Simulation summary

formula  space group  method  result  measured
GaMg₂LiSe₄  Pmn2₁  r2SCAN+rVV10  magnetic moment 0.00 Bohr magnetons per atom  -
MnSb₄O₁₂  P2  r2SCAN+U  G-modulus 53 GPa; modulus of elasticity 135 GPa  -
B2 CoFe  -  r2SCAN+DMFT at 600 K with a fixed double counting  daylight transmittance of a 10 nm film of the metal from dynamical mean-field theory 20 %; paramagnetic gap from the DMFT optics calculation 0.0 eV; conductivity spectral weight from 0 to 0.5 eV in DMFT, normalised to its band-theory value 54 %; absorption coefficient at a wavelength of 5000 nm from dynamical mean-field theory 34.6 per μm; DMFT-calculated reflectivity R at λ = 5000 nm 87 %; DMFT solar absorptance of a flat surface 28.1 %  CoFe (phase not stated): band gap = 0 eV (metallic, no gap)
Pd4ZnAl3  R-3m  r2SCAN meta-GGA  magnetic moment 0.00 Bohr magnetons per atom  -